First-principles data

crystal & case & theory & remark & adsorption energy before reaction (negative if bound) [eV] & reaction energy (from the separated reactants to the product) [eV] \\
\hline
α-cristobalite SiO2(101) with 4.9 F per nm² & etch step (*O)2SiF2 + CF3(g) → (*O)SiF2(CF3) + *O• (CF3• breaking the Si-O back bond, from the Si side; once the site has reacted with 1 HF), 1.63 nm² cell & HSE06-D3(BJ)//r2SCAN+rVV10 & not checked against measurements & -0.14 & 2.27 \\